First-principles data

| Compound | Space group | Theory | Elastic Debye temperature θD [K] |
|---|---|---|---|
| Bi3La6PSe2 | C2/m, No. 12 | PBEsol | 226.4 |